| Crystal | Space group | System | Functional | Remark | Result |
|---|---|---|---|---|---|
| reaction H2* → 2 H* on I-precovered (2.9 nm⁻²), Al-terminated Al3Ta(110) | - | 1.4 nm² cell | harmonic transition-state theory on optB88-vdW//rev-vdW-DF2 | the same calculation in rev-vdW-DF2 missed its lab check on clean surfaces' barriers; the saddle is mainly another motion than the bond's breaking | log10 k_fwd (s⁻¹) at 200 °C 2.8; log10 k_fwd (s⁻¹) at 300 °C 4.1; log10 k_fwd (s⁻¹) at 400 °C 5.1; log10 of the reverse rate coefficient in s⁻¹ per surface site at 300 °C, for unit coverages of the reacting species 2.0; log10 of the reactive sticking coefficient at 300 °C, neglecting site blocking by the layer -7.4 |
| alpha-Al2O3 | R-3c | Zn on Al's site next to interstitial H, charge +2, spin 1, about C1 symmetry, nucleus: O with 4 Al at 1.87 to 2.02 Å, 2.49 Å from the atom with the most spin | DD-PBE0 on HSE06 geometries | - | ¹⁷O A_iso -9.48 MHz; ¹⁷O anisotropic hfi parameter (A∥ − a)/2 -9.31 MHz; nuclear quadrupole coupling constant of ¹⁷O -0.99 MHz; Voronoi spin population of the atom 0.103 electrons |
| monoclinic hafnium oxide | P21/c | complex formed by an interstitial N atom and a substitutional Zr impurity at the Hf site (N_i–Zr_Hf), charge +3, atom: O with 1 N at 1.44 Å and 3 Hf at 2.24 to 2.60 Å, 1.4 Å from the defect | HSE06 ΔSCF on r2SCAN geometries | such values missed their lab check | O 1s XPS chemical shift vs. the equivalent site in the defect-free crystal 2.53 eV; ΔEB(O 1s) relative to the perfect-crystal O site average 2.79 eV |
| amorphous In-Ga oxide (In:Ga = 2:1) | - | O atom (neighbours Ga at 1.81 Å (which has 4 O), Ga at 1.96 Å (5 O), In at 2.08 Å (6 O)), defect-free, quenched sample 1, 1 eV broadening, energy scale calibrated to ZnO's measured peak | r2SCAN with half a core hole | such values missed their lab check; a learned potential made the glass | photon energy at which the O K-edge absorption cross section first reaches 0.25 Mb 532.19 eV; O K-edge XAS centroid (528–548 eV) 539.07 eV; oxygen K-edge absorption peak energy (1st of 2 peaks) 534.1 eV; E_peak (O K-edge XAS, 2nd of 2 peaks) 540.0 eV |
| pristine Rh(111) | - | band of the symmetric Rh-F stretch of F bonded to three Rh (one mode per cell) at the reacting site after the step MoF6 → MoF5* + F*, 1.0 nm² cell | rev-vdW-DF2 | not checked against measurements; the product may have lower forms | infrared intensity per cell for polarization perpendicular to the surface 5.4 km/mol |
| a-SiO2 with 4.1 surface OH sites per nm² | - | band of the Si-O stretch of OH bonded to Si (mixed with the motion of the slab's own bonds; Si-O stretch of O bonded to Mo and Si; the higher in wavenumber of 2 such; 4 modes per cell) at the reacting site after the step O-H* + O-MoOCl3* → (O)2MoOCl2* + HCl (earlier: MoOCl4 binds at O-H and loses Cl as HCl), 1.5 nm² cell | rev-vdW-DF2 | such values missed their lab check in r2SCAN+rVV10; one small patch, and a learned potential made the glass; the product may have lower forms | intensity-weighted average harmonic wavenumber 973 1/cm |
| AlI3(ads) → AlI2(ads) + I(ads) over Cp-precovered (3.7 per nm²) Al/Ni-terminated NiAl(110) | - | 1.64 nm² cell | harmonic transition-state theory on r2SCAN+rVV10//rev-vdW-DF2 | the same calculation in rev-vdW-DF2 missed its lab check on clean surfaces' barriers; the barrier may be too high, as the path starts above the reactants' lowest state; the saddle has no imaginary mode on a rigid slab; any barrier to entering the layer is left out; may be too fast, as any rise to the separated fragments isn't counted | log10 of the reactive sticking coefficient at 300 °C, neglecting site blocking by the layer -6.5 |
| a-InGaZnO (In:Ga:Zn = 1:1:2) | - | Zn atom (bonded to 4 O; 3.06 Å from the defect) at interstitial H (charge -1; as H on metal; nearest metals Zn at 1.7 Å, In at 2.0 Å, In at 2.8 Å, Zn at 3.1 Å and Ga at 3.4 Å) | LAK on r2SCAN geometries | such values missed their lab check; a learned potential made the glass; usually not the lowest form at this charge | ⁶⁷Zn quadrupole coupling constant (C_Q) 31.7 MHz |
| La atom dissolved interstitially in amorphous MgSiO3 | - | charge +3, Fermi level at mid-gap, mean over cells' lowest sites | r2SCAN+rVV10 on r2SCAN geometries | not checked against measurements; a learned potential made the glass | incorporation energy with respect to bulk La -4.88 eV; formation energy with μ_La set to the energy of an isolated La atom -9.10 eV |
| tetragonal niobium trialuminide | I4/mmm | substitutional Ag impurity at the Al site (Ag_Al), the lowest of the inequivalent sites | PBEsol on r2SCAN geometries | not checked against measurements | solution energy of Ag relative to bulk Ag and bulk Al 0.86 eV |
| solid Fe(C6H4N)(C5H5) (C6H4N has SMILES [N-]=C=C1C=CC=C1) | - | molecular crystal, space group P212121, 4 formula units per primitive cell | r2SCAN+rVV10//rev-vdW-DF2 | the same calculation in rev-vdW-DF2 missed its lab check on differences between like compounds; melting and decomposition are ignored | log10 of the vapor pressure in Pa at 25 °C -2.1; log10 of the vapor pressure in Pa at 50 °C -0.8; log10 of the vapor pressure in Pa at 100 °C 1.4; log10 of the vapor pressure in Pa at 150 °C 3.0; temperature for a sublimation pressure of 1 Torr 394 K |
| a-InGaZnO (In:Ga:Zn = 3:2:1) | - | Zn atom (bonded to 6 O; to 5 O without the defect; 3.01 Å from the defect) at interstitial H (charge -1; as a hydroxyl; nearest metals Zn at 2.4 Å, Zn at 2.6 Å, Ga at 2.7 Å, In at 2.7 Å and In at 3.0 Å) | r²SCAN | not checked against measurements; a learned potential made the glass; metals trap two of the electrons, and in HSE06 such forms are almost never as stable as charge +1; includes a lasting rearrangement of the glass; without the cell's charged background, about 0.2 eV higher per unit of positive charge; with the core hole its sign may differ | ΔEB(Zn 1s, initial state) with respect to the pristine-film Zn average -0.27 eV; defect-induced initial-state shift in the Zn 1s binding energy of the same atom -0.04 eV |
| amorphous GeS2 | - | one H2O molecule | r2SCAN+rVV10 | not checked against measurements; a learned potential made the glass | E_sol (most stable site, vs. free gas, < 0 if bound, median of 5 cells) -0.67 eV; ΔE_sol with ZPE (most stable site, relative to the free gas, < 0 if bound, median of 5 cells) -0.59 eV |
| bare Pt(111) | - | surface Pt atom (bonded to 9 Pt, and to Si of the adsorbate; 0.1 Å above the adsorbate-free surface's top heavy atom) beside reacted SiHCl3 (split into Cl3Si (on Pt) and H (on Pt)), coverage 0.94 per nm² | r2SCAN on r2SCAN+rVV10 geometries | other products may be lower | Pt Bader charge (ground state) -0.63 e; Bader atomic charge q(Pt) in the core-hole final state, hole charge counted -0.51 e |
| reaction HfHCp(NH)* → HfH(Cp)* + NH* on Hf/N-terminated HfN(100) | - | - | rev-vdW-DF2 | this method puts whole depositions too far uphill | energy change of the surface reaction, each species adsorbed on its own 1.98 eV |
| melt-quenched amorphous InGaZnO4 (quench rate 270 K/ps) | - | Zn atom (bonded to 4 O; 3.12 Å from the defect) at interstitial H (charge -1; as a hydroxyl; nearest metals In at 2.4 Å, In at 2.6 Å, Zn at 2.6 Å, Zn at 2.8 Å and Ga at 2.9 Å) | HSE06 on r2SCAN geometries | such values missed their lab check; a learned potential made the glass; it may ionize in a larger cell; metals trap two of the electrons, and in HSE06 such forms are almost never as stable as charge +1; includes a lasting rearrangement of the glass | ⁶⁷Zn quadrupole coupling constant (C_Q) 23.7 MHz |
| SiO2 on Si0.5Ge0.5(001) strained to the silicon lattice | - | Si dangling bond (backed by two Si and one Ge, a centre of the Pb family) with added OH near the interface, 0.9 Å into the Si0.5Ge0.5 from interface 1 | HSE06 | one site in one model; the site was built around H, so may be tight; a lower structure may be missing; includes a wider rearrangement of the stack; not checked against measurements | ΔE of passivation with O2 and H2 molecular references at EF = E_midgap(Si0.5Ge0.5), negative = exothermic -4.38 eV; passivation energy E_pass (H2O in, 1/2 H2 out, negative = exothermic) at midgap Fermi level of Si0.5Ge0.5 -1.77 eV |
| AlN(10-10), with one NH2 on each top Al and one H on each top N | - | C atom (in CH6AlN2; bonded to 3 H and Al) of the adsorbed product of the step N-AlMe2* + N2H4 → N-AlMe(NHNH2)* + CH4 (earlier: AlMe3 monomer binds at N-H and loses Me as CH4), coverage 1.08 per nm² | PBEsol ΔSCF on r2SCAN+rVV10 geometries | its lab check passed, but had no case like this; the product may have lower forms | C 1s binding energy (referenced to the vacuum level of the adsorbate-free surface, calibrated to one measured line) 287.87 eV |
| zinc oxide | - | substitutional Ir impurity at the Zn site (Ir_Zn), net spin 0 μB at charge +3 and 1 μB at charge +2 | r²SCAN | one charge would lose its carrier to a band; such values missed their lab check | E(q = +3, Req of q = +2) − E(q = +3, Req of q = +3) 0.79 eV; Huang-Rhys parameter for charge state +3, from the relaxed geometry of charge state +2 30; effective vibrational quantum ħΩ at charge +3 along the generalized coordinate Q between charge states +3 and +2 21 meV; E(q = +2, Req of q = +3) − E(q = +2, Req of q = +2) 0.95 eV; Huang-Rhys parameter for charge state +2, from the relaxed geometry of charge state +3 34; effective vibrational quantum ħΩ at charge +2 along the generalized coordinate Q between charge states +3 and +2 24 meV |
| the reaction IrCl(CO)3* → IrCl(CO)2* + CO* on Ir(111) precovered with 3.9 C2H5 per nm² | - | 1.03 nm² cell | harmonic transition-state theory on r2SCAN+rVV10//rev-vdW-DF2 | the same calculation in rev-vdW-DF2 missed its lab check on clean surfaces' barriers; the layer rearranges into a higher form than its reference, and a lower one may exist; may be too fast, as any rise to the separated fragments isn't counted | log10 of the reactive sticking coefficient at 300 °C, neglecting site blocking by the layer 0.0 |
| amorphous Ga-Zn oxide (Ga:Zn = 1:2) | - | O atom (bonded to 4 Zn; 3.06 Å from the defect) at interstitial H (charge -1; as H on metal; nearest metals Zn at 1.6 Å, Zn at 1.7 Å, Zn at 2.9 Å, Zn at 3.1 Å and Ga at 3.2 Å) | HSE06 on r2SCAN geometries | such values missed their lab check; a learned potential made the glass; usually not the lowest form at this charge; the sign means little, as η is near 1 | C_Q(¹⁷O) 2.57 MHz |
| monoclinic P21/c HfO2 doped with 6.25% Sn on the cation sites | - | clamped to the polar phase's (111) plane at 0% biaxial strain, in its own lowest orientation, one quasi-random Hf30Sn2O64 cell | r2SCAN+rVV10 | not checked against measurements; the monoclinic phase is strongly distorted | total energy relative to the ferroelectric orthorhombic (Pca2_1) film 31.6 meV per formula unit |
| LiF(100) | - | ligand transfer F* + Si(CH3)3(OCH3) → OCH3* + SiF(CH3)3, which hands OCH3 to a top Li atom (originally bonded to 5 F), 1.18 nm² cell | ωB97M-V//r2SCAN+rVV10 | r2SCAN+rVV10 missed its lab check on barriers; a lower path may exist; a surface atom is also pulled from its site; the product has a lower form | largest cumulative energy rise from any state to a later one on the reaction and desorption pathway 3.15 eV |
| inward diffusion of N at the Si/Ti-terminated C54-TiSi2(131) surface | - | axes a < b < c, 1.4 N atoms/nm², from its most stable site on the surface to that up to 2.15 Å deep | RPBE on rescaled rev-vdW-DF2 geometries | not checked against measurements | overall electronic energy barrier (w/o ZPVE) 1.50 eV |
| β-gallium oxide | - | substitutional Cd impurity at the Ga site (Cd_Ga), charge +1, spin 1, on the Ga site with 6 O at a mean 2.00 Å, about Cs symmetry, nucleus: O with 3 Ga at 1.89 to 2.13 Å and 1 Cd at 2.13 Å, 2.99 Å from the atom with the most spin | r2SCAN on HSE06 geometries | in a test radical the isotropic part was over 25% off the all-electron value | ¹⁷O A_iso -20.4 MHz; ¹⁷O anisotropic hfi parameter (A∥ − a)/2 -20.4 MHz |
| single Fe adatom at an A step (with a square microfacet) of Ni(111) | - | - | transition-state theory on r2SCAN+rVV10 with RPBE's prefactor | this method missed its lab check on barriers; only a scale, as the barrier is under 3 kT | terrace site-to-site jump frequency per path at 100 °C 2.1e+11 s⁻¹; terrace site-to-site jump frequency per path at 250 °C 4.2e+11 s⁻¹; terrace site-to-site jump frequency per path at 400 °C 6.2e+11 s⁻¹ |
| Ga7AlAs8 | F-43m | Re on Ga's site, an ordered alloy, on the 4a site with 4 As neighbours at a mean 2.46 Å | DD-RSH-CAM | - | zero-phonon line (ZPL) for electron capture at q = +1 1.36 eV; relaxation energy for electron capture in charge state +1 0.06 eV; emission peak energy for radiative electron capture in charge state +1 1.30 eV; free-to-bound emission linewidth at room temperature (electron capture in charge state +1) 0.13 eV |
| unsupported w-AlN(0001) film (P6_3mc, 7 cation layers) | - | 2×2 cell, with 3 × (OH⁻ added on the positive face and H⁺ added on the negative face), doped with 1 Ga for Al per 33 Å² cell, dopants in the outermost cation layer at the polarization's positive face | PBEsol on r2SCAN+rVV10 geometries | the same calculation in r2SCAN+rVV10 missed its lab check | Ga segregation energy relative to the film center, negative when favorable 0.040 eV per Ga |
| P42/nmc-phase Hf0.25Zr0.75O2 whose cation sites are 12.5% Ga and whose O sites are 3.12% vacant, the vacancies compensating the dopant | - | stress-free, one quasi-random Zr21Hf7Ga4O62 cell | r2SCAN+rVV10 | this method missed its lab check; the tetragonal cell is distorted, and is tetragonal only on average | average clamped static dielectric constant 26.2; lowest principal static dielectric constant at constant strain 23.4; median principal value of the static relative permittivity tensor, constant strain 26.9; ε_max^S (static, largest principal value) 28.4 |
| gallium nitride | - | complex formed by a substitutional Zn impurity at the Ga site and a substitutional Sc impurity at the Ga site (Zn_Ga–Sc_Ga), charge 0, spin 1/2, about Cs symmetry, nucleus: N with 3 Ga at 1.95 Å and 1 Zn at 2.22 Å, with the most spin | HSE06 | - | Np↑ − Np↓ in the atom's PAW sphere 0.387 electrons |
| Ge DB (Ge_2Si back-bonded) near SiO2/relaxed Si0.25Ge0.75(001) | - | 0.5 Å into the Si0.25Ge0.75 from interface 2, total charge +1, reaction: Ge-H → bare Ge + H in a nearby bond | r2SCAN + transition-state theory with a kT/h prefactor | one path at one site in one model; the products have a lower arrangement; the same calculation in HSE06 missed its lab check | common logarithm of the zero-point-corrected back-reaction rate in s⁻¹ at 125 °C 5.4; common logarithm of the zero-point-corrected back-reaction rate in s⁻¹ at 400 °C 8.7 |
| thermal ALD of Ti5Si3 on Si/Ti-terminated Ti5Si3(0001) from Ti(N(CH3)2)2Cl2, then Si3H8 | - | doses: 10 Pa for 2 s then 100 Pa for 10 s, with 5 s purges | a mean-field microkinetic model on RPBE//rev-vdW-DF2 (worse than guessing on published processes) | this model missed its lab check; growth from the precursor alone may be false; the model has no sink for the precursor's carbon, so any that stays limits growth; no growth of Ti5Si3; that may be false, as this functional puts deposition too far uphill; the precursor alone deposits more if its residues can form a compound | net per-cycle Si growth at 400 °C 0.043 atoms/nm²; net per-cycle Ti growth at 400 °C 0.022 atoms/nm² |